the reaction Rh(MeCp)(chd)* → Rh(cyclo[C(CH2)CHCHCHCH])(chd)* + H* on Rh(100), chd: 1,3-cyclohexadiene; harmonic transition-state theory on optB88-vdW//rev-vdW-DF2 (remark: the same calculation in rev-vdW-DF2 missed its lab check on barriers; an adsorbed state has a lower form, perhaps behind a barrier); log10(k_f/s⁻¹) at 200 °C 9.2; log10(k_f/s⁻¹) at 300 °C 9.8; log10(k_f/s⁻¹) at 400 °C 10.3
reaction Ni(iPr-amd)* → Ni(CH3CH(CH3)NC(CH3)NC(CH3)CH3)* + H* on Al-terminated NiAl(100), iPr-amd: N,N'-diisopropylacetamidinate; rev-vdW-DF2 (remark: the barrier may be too low, as DFT didn't follow the whole path); carbon-hydrogen distance in the activated complex (bond being broken) 1.57 angstrom; absolute value of the transition-state imaginary frequency, frozen slab 811 cm^-1; net atomic Bader charges summed over the adsorbate in the transition state -3.41 e; ΔE_ZPE‡ for the forward reaction -0.14 eV
asymmetric 48.9° grain boundary (1 -4 0)/(-10 -2 7) (Σ51) in fluorite PtAl2; r²SCAN + Landauer transport (remark: this method missed its lab check on pure metals' clean boundaries); Sharvin-corrected specific resistance 1.01 fΩ m²; mean electron reflection probability for incidence from the (1 -4 0) grain 48.6 %; mean electron reflection probability for incidence from the (-10 -2 7) grain 47.5 %; Landauer G/A 0.4769 ×10¹⁵ S/m²
baddeleyite-type HfO2, C_O–Nb_Hf pair, charge +2, spin 1/2, on the O site with 3 Hf at a mean 2.08 Å, about C1 symmetry, nucleus: Nb with 6 O at 1.99 to 2.19 Å and 1 C at 2.02 Å, part of the defect, 2.02 Å from the atom with the most spin; HSE06 (remark: transition-metal guests' couplings missed their lab check; the orbital term is left out, and may be large); anisotropic hyperfine constant b of ⁹³Nb (A∥ = a + 2b) -13.8 MHz